Computed values

## silicon, C-Ge pair (C$_{i}$–Ge$_{Si}$), in the q = 0 charge state
r²SCAN results
remark: such values missed their lab check; one k-point can split like atoms by about 0.3 eV; the frozen core may make Si's shifts 10 to 20% too large
initial-state ΔBE(Si 2p) vs. defect-free crystal (single atom at r = 1.1 Å from defect center): 0.17 eV
initial-state ΔBE(Si 2p) vs. defect-free crystal (single atom at r = 2.1 Å from defect center): 0.50 eV
Si 2p core-electron binding energy shift ΔCEBE referenced to defect-free bulk (initial-state model, mean of 2 atoms at a distance of 3.0 Å from the defect centre): -0.21 eV
Si 2p core-electron binding energy shift ΔCEBE referenced to defect-free bulk (initial-state model, mean of 2 atoms at a distance of 3.4 Å from the defect centre): 0.09 eV
Si 2p core-electron binding energy shift ΔCEBE referenced to defect-free bulk (initial-state model, mean of 2 atoms at a distance of 3.5 Å from the defect centre): -0.04 eV
initial-state ΔBE(Si 2p) vs. defect-free crystal (single atom at r = 3.7 Å from defect center): 0.10 eV

## α-quartz SiO2 [P3221], interstitial K, charge +1
r²SCAN results
remark: such values missed their lab check; the frozen core may make Si's shifts 10 to 20% too large
Si 2p core-electron binding energy shift ΔCEBE referenced to defect-free bulk (initial-state model, mean of 2 atoms at a distance of 3.0 Å from the defect centre): 1.17 eV
Si 2p core-electron binding energy shift ΔCEBE referenced to defect-free bulk (initial-state model, mean of 2 atoms at a distance of 3.1 Å from the defect centre): 0.94 eV
Si 2p core-electron binding energy shift ΔCEBE referenced to defect-free bulk (initial-state model, mean of 2 atoms at a distance of 3.2 Å from the defect centre): 1.05 eV

## 4H-silicon carbide [No. 186], Mg substitutional on Si (Mg$_{Si}$), 4H phase, q = -2, Si lattice site with 4 Si–C distances of 1.88–1.89 Å
r²SCAN results
remark: such values missed their lab check; the frozen core may make Si's shifts 10 to 20% too large
Si 2p BE(defective) − BE(pristine), initial state only, 9-atom mean for the lower-valued of 2 kinds of site at 3.1 Å from the defect centre: -0.97 eV
silicon 2p initial-state chemical shift in binding energy, referenced to the perfect lattice and averaged over the 2 atoms in the higher-valued of 2 distinct sets lying 3.1 Å from the centre of the defect: -0.92 eV

## beta-Si3N4 [P63/m], Au on Si's site, charge -1
r²SCAN results
remark: such values missed their lab check; the ground state's spin is unsure
initial-state ΔBE(Si 2p) vs. defect-free crystal (single atom at r = 2.8 Å from defect center): -0.46 eV
initial-state ΔBE(N 1s) vs. defect-free crystal (single atom at r = 3.0 Å from defect center): 0.07 eV
Si 2p core-electron binding energy shift ΔCEBE referenced to defect-free bulk (initial-state model, mean of 2 atoms at a distance of 3.1 Å from the defect centre): -0.77 eV
Si 2p binding energy shift from the defect-free crystal in the initial-state approximation, for one atom 3.2 Å from the defect centre (lower value of 2 site types at this distance): -1.06 eV
initial-state Si 2p core-level binding energy shift relative to the pristine crystal for an atom 3.2 Å from the defect center (higher value of 2 inequivalent site types at that distance): -0.82 eV
initial-state ΔBE(Si 2p) vs. defect-free crystal (single atom at r = 3.3 Å from defect center): -1.04 eV